Task: estimate the r2SCAN result for monoclinic Na2BeGeO4 (P2_1/c) (at T = 600 K).
Answer: a-axis lattice thermal conductivity 2.4 W/(m K), b-direction phonon thermal conductivity kph 2.1 W/(m K) and LTC along the c-axis 1.8 W/(m K)

Task: estimate the r2SCAN result for CuInSnS4 thiospinel (Imma) (at T = 600 K).
Answer: a-axis lattice thermal conductivity 2.1 W/(m K), b-direction phonon thermal conductivity kph 1.6 W/(m K) and LTC along the c-axis 1.9 W/(m K)